First-principles data

Crystal & Symmetry & Method & Remark & net spin moment [Bohr magnetons per atom] \\
\hline
In4Cu3Sr8N5 & Immm & r2SCAN+rVV10 & - & 0.00 \\
RuRh3Sr8O16 & I-4 & r2SCAN & the magnetic order is undecided & 0.17 \\
TaHf5N3 & C2/m & r2SCAN & - & 0.00 \\
Ti3ZrO8 & Cmmm & r2SCAN+U & - & 0.00 \\
PtMg31C48 & Cm & r2SCAN & - & 0.00 \\
NbSi7O16 & P1 & r2SCAN & the magnetic order is undecided & 0.04 \\
CaTaO2N & Pna21 & HSE06 & - & 0.00 \\
TaNa4N3 & Ibca & r2SCAN & - & 0.00 \\
AlB2-type TaB2 & - & r2SCAN & - & 0.00 \\
CaNb4O6 & P4/mmm & HSE06 & - & 0.00 \\
InAg3Y4 & R-3m & r2SCAN & - & 0.00 \\
Mo17RuN36 & Cm & r2SCAN & - & 0.00 \\
Sc6SiS5 & C2/m & r2SCAN & - & 0.00 \\
TlKCO3 & C2/m & r2SCAN+rVV10 & - & 0.00 \\
Ti8Zn7HgN16 & P1 & r2SCANh & - & 0.00 \\
La2Ca2O5 & Cmce & HSE06 & - & 0.00 \\